Computed values

[r2SCAN with spin–orbit coupling] RuNbP in Pnma, no. 62, free holes (remark: The undoped crystal's own electrons and holes change the coefficient by 10 μV/K or more up to 10²¹ per cm³ at 300 K, up to 10²¹ at 600 K and up to 10²¹ at 900 K, and the second set's often at heavier doping and lower temperature too. Those values, of which some even have their sign reversed, hang on the overlap, and on giving electrons and holes the same relaxation time. r2SCAN can close a real gap. HSE06 gives these bands no gap): Seebeck coefficient at 900 K (doping 1e+18 per cm³) = -10 μV/K, Seebeck coefficient at 900 K (doping 1e+19 per cm³) = -10 μV/K, Seebeck coefficient at 900 K (doping 1e+20 per cm³) = -9 μV/K, Seebeck coefficient at 900 K (doping 1e+21 per cm³) = -1 μV/K